Simulation summary

Crystal, Space group, Method, net magnetic moment μ [μ_B/atom]
Ra2NiBr6, "P21/c, monoclinic", r²SCAN+U+rVV10, 0.00